DFT results

CuAgSc2S3Te [Cm], on the lattice of CuAgAl2S3Te | HSE06 | calculated smallest direct gap: 1.531 eV | hole mass (harmonic mean over directions): 0.726 m_e